Computed values

With r2SCAN, we obtain for the (001) surface of Y2Ge2O7 in P41212 a γ_surf of 1.16 J m⁻².

With r2SCAN, we obtain for the (001) face of LaB3N in I4/mmm a γ_surf of 1.33 J m⁻².

Calculations on the (30-31) face of HfZr2 intermetallic in P6/mmm with r2SCAN yield a γ_surf of 2.07 J m⁻².

Calculations on the (0001) surface of Al3VO6 in R32 with r2SCAN+U yield a γ_surf of 1.66 J m⁻².

With r2SCAN+rVV10, we obtain for the (001) face of orthorhombic antiperovskite Ba3SiO a γ_surf of 0.63 J m⁻².

With r2SCAN, we obtain for the (110) surface of SrLa2Al3O9 in P4/mmm a γ_surf of 1.44 J m⁻².

With r2SCAN+rVV10, we obtain for the (11-1) face of natroxalate (Na2C2O4) a γ_surf of 0.39 J m⁻².

Calculations on the (0001) face of Pt8Cu3Ag5 intermetallic in R-3m with r2SCAN+rVV10 yield a γ_surf of 1.61 J m⁻².

Calculations on the (0001) face of Zr4Au2C3 (zirconium gold carbide) in P-3m1 with r2SCAN yield a γ_surf of 0.89 J m⁻².

With r2SCAN+rVV10, we obtain for the (201) face of TaOI3 in C2/m a γ_surf of 0.18 J m⁻².

With r2SCAN, we obtain for the (111) surface of LaNi2Ir3 in Amm2 (no spin) a γ_surf of 1.99 J m⁻².

With PBEsol, we obtain for the (010) face of Ca5LuGe3 (calcium lutetium germanide) in Imm2 a γ_surf of 0.75 J m⁻².